Simulation summary

At the harmonic transition-state theory on rev-vdW-DF2 level, the reaction RuO(Me-amd)* → RuO* + Me-amd* on Ru(10-11) (Me-amd: N,N'-dimethylacetamidinate) (remark: this method missed its lab check on barriers) shows a log₁₀ of the forward rate constant kf (s⁻¹) at 200 °C of 7.6, a log₁₀ of the forward rate constant kf (s⁻¹) at 300 °C of 8.8, a log₁₀ of the forward rate constant kf (s⁻¹) at 400 °C of 9.6 and a log10 of the site-normalized backward rate constant in s⁻¹ at unit coverages, 300 °C of 8.2.
At the RPBE//r2SCAN+rVV10 level, the reaction Hf(PMe3)* + PMe3(g) → Hf(PMe3)2* at a top Hf atom (originally bonded to 5 F and 1 O) on am-HfO2 with 6.7 F per nm² of surface (1.19 nm² cell) (remark: not checked against measurements; a state may be metastable; crowded by its periodic images; one patch of a glass that a learned potential made; the surface is metastable, as it has a lower form) shows a ligand uptake energy (negative = exothermic) of -0.10 eV.
According to a mean-field microkinetic model on optB88-vdW//rev-vdW-DF2 (worse than guessing on published processes), rhodium thermal ALD on Rh(211), metal precursor [RhCl(PF3)2]2, co-reactant Al(CH3)3 (doses: 10 Pa for 2 s then 100 Pa for 10 s, with 5 s purges) (remark: this model missed its lab check; every site acts as a step edge in the model; saturation is unsure, as dense layers rebuild the surface; no growth of Rh, with solid C favoured; that may be false, as this functional puts deposition too far uphill) has a net Rh growth per cycle at 100 °C of 0.00 atoms/nm², a net Rh growth per cycle at 200 °C of 0.00 atoms/nm², a net Rh growth per cycle at 300 °C of 0.00 atoms/nm² and a net Rh growth per cycle at 400 °C of 0.00 atoms/nm².
At the HSE06 on r2SCAN geometries level, an In atom (neighbours O at 2.12, 2.12, 2.34 and 2.35 Å; H at 2.42 Å; nearest metal Zn at 2.84 Å; 1.94 Å from the defect) with the most spin in its sphere at an O vacancy holding one H (charge 0; as H on metal; the missing O was bonded to 1 In and 3 Zn; nearest metals Zn at 1.7 Å, In at 1.9 Å, Zn at 2.1 Å, Zn at 2.6 Å and Zn at 3.5 Å) in amorphous In-Ga-Zn oxide (In:Ga:Zn = 1:1:2) (remark: not checked against measurements; a learned potential made the glass; it may ionize in a larger cell; this method's Ga and In couplings were 30 to 70% too small in two measured radicals; the isotropic part lacks core polarization; this form is never the stable one in HSE06) shows an A_iso(¹¹⁵In) of 6465 MHz, a principal hyperfine parameter Aii of ¹¹⁵In (smallest in magnitude) of 6387 MHz, a ¹¹⁵In hyperfine interaction along the principal axis of second-strongest coupling of 6391 MHz and a ¹¹⁵In A-tensor principal value (largest by absolute value) of 6617 MHz.